Computed values

arsenic vacancy near the interface between Al$_{2}$O$_{3}$ and In-terminated InAs(001), 8.2 Å into the InAs from interface 2, the lower cation-terminated (001) face of InAs against Al2O3, at a site bonded to 4 In
functional: HSE06
remark: one site in one model; one charge is only metastable; includes a wider rearrangement of the stack; a charge may be bound only by the small cell; this method missed its lab check; includes rebonding
ε$_{vert}$(-2→-3) − E$_{VBM}$(InAs): 1.50 eV
ionic relaxation energy in charge state -3 after a vertical transition from charge state -2: 0.23 eV
ε$_{vert}$(-3→-2) − E$_{VBM}$(InAs): 0.77 eV
ionic relaxation energy in charge state -2 after a vertical transition from charge state -3: 0.50 eV
mass-weighted displacement ΔQ between charge states -2 and -3: 18.8 amu^½ Å

an In dangling bond (backed by two As and one O) near the interface of HfO2 on In-terminated InAs(001), 0.2 Å into the InAs from interface 1, the upper cation-terminated (001) face of InAs against HfO2
functional: HSE06
remark: one site in one model; one charge is only metastable; this method failed its lab check on Si and SiC; includes rebonding
ε$_{vert}$(-1→0) − E$_{VBM}$(InAs): 0.44 eV
ionic relaxation energy in charge state 0 after a vertical transition from charge state -1: 0.55 eV
mass-weighted displacement ΔQ between charge states 0 and -1: 6.5 amu^½ Å